First-principles data

| compound | symmetry | functional | density of states within about 0.4 eV of the Fermi level [states/eV per atom] |
|---|---|---|---|
| rhombohedral LuLaPt2Bi2 | R3m, rhombohedral | r2SCAN+rVV10 | 0.076 |